Formula & Symmetry & Case & Method & Remark & Weakest principal silicon-29 hyperfine coupling [MHz] & Middle principal silicon-29 HFC value by magnitude [MHz] & Largest-magnitude principal value of the ²⁹Si hyperfine tensor [MHz] \\
\hline
4H-SiC & P63mc, No. 186 & Mg-Si pair (Mg_Si–Si_C), 4H polytype, charge +1, spin 1/2, on the hexagonal site of Si and the quasi-cubic site of C, about Cs symmetry, nucleus: Si with 3 C at 1.87 to 1.90 Å and 1 Si at 2.30 Å, 2.3 Å from the atom with the most spin & HSE & this charge is never the stable one; the isotropic part lacks core polarization & 9.50 & 9.66 & 10.9 \\
diamond cubic Si & - & S-Ni pair (S_Si–Ni_i), charge +1, spin 1/2, about C1 symmetry, nucleus: Si with 4 Si at 2.34 to 2.36 Å, 7.01 Å from the atom with the most spin & HSE & the isotropic part lacks core polarization & -16.0 & -16.3 & -18.6 \\
alpha-Al2O3 & - & N-Si pair (N_O–Si_Al), charge +1, spin 1/2, about C1 symmetry, nucleus: Si with 5 O at 1.77 to 1.91 Å and 1 N at 1.80 Å, part of the defect, 1.8 Å from the atom with the most spin & HSE & the isotropic part lacks core polarization & 33.6 & 34.3 & 34.9 \\
β-Si3N4 & P63/m & Si on N's site next to Ti on Si's site, charge +3, spin 1, on the N site with 3 Si at a mean 1.74 Å, about Cs symmetry, nucleus: Si with 4 N at 1.67 to 1.88 Å and 1 Si at 2.50 Å, 2.95 Å from the atom with the most spin & HSE & the isotropic part lacks core polarization & -3.34 & -3.34 & -4.60 \\